Computed values

According to DFT-r2SCAN, the Mg1 Mn1 Mo2 N4(11-20) surface (P-3m1, trigonal) (7.1 Å thick) has a mean density of states in a window of roughly ±0.2 eV centred on EF of 0.390 states/eV per atom, a spin polarization around the Fermi energy of -30.13 % and a maximum local spin moment of 3.030 μ_B.